Simulation summary

According to r²SCAN, Sr₂CoReO₆ (P2₁/c) (remark: not the ground state) has a maximum spin magnetic moment on a single atom of 2.572 Bohr magnetons.
At the BLYP level, BaAgInP₂ (C2/m) (remark: doubtful: the gap is so narrow that the bands may be crossed or inverted) shows a calculated E_gap of 0.08 eV.
According to WC, a (100)-oriented surface of InAlPAs (Pmn2₁) (8.2 Å thick film) (remark: doubtful: it includes the strain energy of another functional's geometry) has a γ_surf of 0.73 J/m2.
At the r²SCAN level, neutral antisite Ag on the Au sublattice (next to 4 Ag and 8 Au) in Au₂Ag (I4₁/amd) (supercell of 24 atoms) shows an average nearest-neighbor outward relaxation at the defect site of -0.002 Å and a largest displacement magnitude among host-lattice atoms of 0.012 Å.
At the GGA-PBEsol level, a (11-20)-oriented surface of HfTiN (P3m1) (12.4 Å thick film) shows an electronic density of states near the Fermi level (within about 0.2 eV) of 0.795 states/eV per atom.
According to GGA-PBEsol, AgAuIn₄ (I422) has a mixing energy relative to AgIn₂ and AuIn₂ in the I4/mcm structure of -6.093 meV/atom.
According to rev-vdW-DF2, Ta₄AlC₃ MAX phase has an electronic density of states near the Fermi level (within about 0.4 eV) of 0.323 states/eV per atom.
At the r²SCAN level, a substitutional Co impurity at the Ni site (5-fold site) in La₂Ni₃ZnSi₄ (C222) (1 out of 9) shows an electronic density of states near the Fermi level (within about 0.4 eV) of 0.436 states/eV per atom.
At the MS-PBEl level, a (110)-oriented surface of Ir₃PtAl₄ (P4/mmm) (6.2 Å thick film) (remark: doubtful: it includes the strain energy of another functional's geometry) shows a γ_surf of 2.30 J/m2.
According to GAM, a neutral Mo vacancy in MoCo2Al (P4/mmm) (32-atom cell, from the pure elements) (remark: doubtful: it includes the strain energy of another functional's geometry) has a ΔEf of 4.02 eV.
At the r²SCAN level, neutral antisite Si on the C sublattice in SnSi₄C (Imm2) (30 atoms per supercell, pure elements as reference) shows a ΔEf of -1.63 eV.
At the HISS+SOC level, a (11-20)-oriented surface of IrF₃ (R-3c) (9.9 Å thick film) shows a calculated min. direct gap of 3.317 eV.
At the rMS-RPBEl level, the (100) surface of Lu2Au2In (P4/mbm) (7.7 Å film) shows an E_vac − EF of 3.57 eV.
At the HSE level, a (11-20)-oriented surface of BaOsCoO₆ (P312) (5.1 Å thick film) shows a calculated E_gap of 2.13 eV.
At the GGA-PBEsol level, Pb substituting for Cu in ScCuSnS3 (P21/m) (1 in 6) (remark: doubtful: a label or description may not fit the structure that was computed) shows a substitutional energy of 2.05 eV.
According to v2-sregTM, a substitutional Co impurity at the Cu site in Sr₂CuO₂At (R-3m) (1 out of 4) has a total spin moment per cell of 2.001 Bohr magnetons and a maximum spin magnetic moment on a single atom of 1.846 Bohr magnetons.